First-principles data

SrC2-II (space group C2/c), -3% uniaxial strain along [001], other dimensions held by DFT-LDA → hole effective mass (harmonic mean over directions) 2.940 m_e
ZnCd₂Te₃ (space group I-4m2), [001] axis strained uniaxially by -2% by DFT (PBEsol) → hole effective mass (harmonic mean over directions) 0.157 m_e, elastic strain energy 1.209 meV atom⁻¹, stress along the uniaxial loading direction (positive for tension) -0.552 GPa
ordered Hf₀.₇₅Zr₀.₂₅O₂ (space group P-43m) by DFT (PBEsol) → hole effective mass (harmonic mean over directions) 1.730 m_e
TiAg₂Cs₂Se₄ (space group P4₂/mcm), at the lattice parameters of Cs₂Ag₂TiS₄ by DFT (PBEsol) → hole effective mass (harmonic mean over directions) 0.453 m_e
yttrium monoaluminate (YAlO₃) (space group P6₃/mmc), at the lattice parameters of InAlO₃ by DFT (PBEsol) → hole effective mass (harmonic mean over directions) 1.220 m_e
La2YAlO6 (space group P-6m2) by AM05 (remark: doubtful) → hole effective mass (harmonic mean over directions) 2.401 m_e
kalsilite (KAlSiO4) (space group P63), -2% biaxial strain in the (11-20) plane by optB88-vdW (remark: doubtful) → hole effective mass (harmonic mean over directions) 2.000 m_e
rutile (titanium(IV) oxide) by AM05 → hole effective mass (harmonic mean over directions) 2.723 m_e; vs experiment: TiO2 (anatase, I41/amd): hole mass 0.8 m_e (298 K)
GaScMg₃O₆ (space group R3m) by DFT (PBE) → hole effective mass (harmonic mean over directions) 1.248 m_e
AlGaInP₃ (space group Imm2) by DFT (PBEsol) → hole effective mass (harmonic mean over directions) 0.233 m_e
sodium metaniobate (NaNbO₃) (space group Amm2), [010] axis strained uniaxially by -3% by WC (remark: doubtful) → hole effective mass (harmonic mean over directions) 1.587 m_e
WHfCu₂O₆ (space group R-3) by DFT-LDA (remark: doubtful) → hole effective mass (harmonic mean over directions) 2.136 m_e
Mg6ZnS7 (space group R-3m) by mBJ → hole effective mass (harmonic mean over directions) 1.020 m_e
Li2TaNbO6 (space group R-3), -1.5% uniaxial strain along [1-100] by DFT (PBE) (remark: doubtful) → hole effective mass (harmonic mean over directions) 1.761 m_e
zabuyelite (dilithium carbonate), under biaxial strain of -2.25% in the (100) plane by GLLB-SC (remark: doubtful) → hole effective mass (harmonic mean over directions) 6.224 m_e
NbSnBaKO₆ (space group F-43m) by DFT (PBEsol) (remark: doubtful) → hole effective mass (harmonic mean over directions) 1.325 m_e
ordered In₀.₅Al₁.₅O₃ (space group Pm) by mBJ (remark: doubtful) → hole effective mass (harmonic mean over directions) 3.158 m_e
Ge₄NF₄Cl (space group Cm) by DFT-LDA (remark: doubtful: it relaxed to a cell whose proportions differ from the given one's by over 8%) → hole effective mass (harmonic mean over directions) 0.924 m_e
InYTe₂Cl₂, 2D slab, strained +2.4% along both in-plane axes by DFT (PBEsol) → hole effective mass (harmonic mean over directions) 0.747 m_e
CuAg₃Cl₂Br₂ (space group R-3m) by DFT-LDA (remark: doubtful) → hole effective mass (harmonic mean over directions) 0.918 m_e
In₂BiYO₆ (space group P-3m1), under biaxial strain of +4.5% in the (0001) plane by DFT (PBE) → hole effective mass (harmonic mean over directions) 1.989 m_e
fluorite magnesium difluoride by DFT (PBE) → hole effective mass (harmonic mean over directions) 2.024 m_e
Ta₂SrBa₃O₉ (space group P6₃/mmc), under biaxial strain of -0.8% in the (10-10) plane by DFT (PBEsol) → hole effective mass (harmonic mean over directions) 2.502 m_e, elastic strain energy 1.202 meV atom⁻¹, half-trace of the in-plane stress tensor (compression negative) -1.276 GPa
GeSi9 (space group Cm), +2% uniaxial strain along [010] by DFT (PBEsol) (remark: doubtful: the gap is so narrow that the bands may be inverted) → hole effective mass (harmonic mean over directions) 0.206 m_e
ordered Sn₀.₅Ge₀.₅O (space group P4/nmm), under biaxial strain of -0.8% in the (001) plane by r2SCAN+rVV10 → hole effective mass (harmonic mean over directions) 0.958 m_e, elastic strain energy 1.558 meV atom⁻¹, half-trace of the in-plane stress tensor (compression negative) -1.874 GPa
lead zirconate titanate 50/50 (Pb₂ZrTiO₆) (space group Pmm2), [001] axis strained uniaxially by -2% by DFT-LDA (remark: doubtful) → hole effective mass (harmonic mean over directions) 0.529 m_e
SnGeSi4N8 (space group Pm), +2.4% uniaxial strain along [100], other dimensions held by PBE+D3 → hole effective mass (harmonic mean over directions) 1.384 m_e
AlSe, sheet, +1.5% uniaxial strain along a shortest lattice vector by WC → hole effective mass (harmonic mean over directions) 0.731 m_e
PbSi₂N₄ (space group Cc) by SCAN → hole effective mass (harmonic mean over directions) 1.163 m_e
Pb₂GeSiO₈ (space group C2/m), at the lattice parameters of Sn₂GeSiO₈ by mBJ → hole effective mass (harmonic mean over directions) 0.863 m_e
PbZrO2Se (space group P4/mmm), at 10 GPa by DFT (PBE) (remark: doubtful: the cell may not be fully relaxed) → hole effective mass (harmonic mean over directions) 0.161 m_e
γ-trisilicon tetranitride (space group Fd-3m), (110)-plane biaxial strain: +1.6%, cell clamped out of plane by r2SCAN+D3(BJ) (remark: doubtful) → hole effective mass (harmonic mean over directions) 0.744 m_e